PBEsol ΔSCF on r2SCAN+rVV10 geometries gives a C atom (in C4H10N; bonded to 2 H, N and C; one of 2 alike) of reacted Ta(NtBu)(NEt2)3 (split into C12H29N3Ta (on O and Zr) and C4H10N (on Zr)) on clean monoclinic ZrO2(-111) slab (adsorbed at an areal density of 0.56/nm²) (remark: its lab check passed, but had no case like this; other products may be lower) a binding energy Eb of the carbon 1s level with respect to the vacuum level of the surface without adsorbates (calibrated to one measured line) of 290.18 eV.